DFT results

Pb2CdSnS4 (P2/m)
functional: SOGGA
E_form: -0.49 eV/atom